Calculated properties

## amorphous HfO2 with 6.7 OH per nm², HfCl4 adsorbed on a full inhibitor layer of pivalic acid (bound by tBuCOOH + OH* → C5H9O2* + H2O; 3.3 per nm²), less one molecule per cell,, 1.19 nm² cell
ωB97M-V//r2SCAN+rVV10 results
remark: not checked against measurements; includes a rearrangement of the surface; one patch of a glass that a learned potential made
adsorption energy for molecular (undissociated) adsorption, negative if favorable: -2.12 eV

## TiN(111), with a full layer of O in the places of the next N, and H on one O in three, reaction Ru(PhEt)(Et-chd) → Ru(PhEt)* + Et-chd (with further changes of bonds; Ru(PhEt)(Et-chd) = (1-ethyl-1,4-cyclohexadiene)(ethylbenzene)ruthenium), 0.93 nm² cell
r2SCAN+rVV10 results
remark: this method missed its lab check on barriers; crowded by its periodic images; from a constrained structure, not a true saddle
activation barrier relative to the adsorbed state: 1.30 eV